Computed values

compound & space group & case & theory & remark & E$_{form}$ [eV] \\
\hline
Al$_2$CuCo$_2$ & I4/mmm, #139 & neutral Co on the Al site, 25-atom supercell, referenced to the pure elements & TM & doubtful: it includes the strain energy of another functional's geometry & 0.78 \\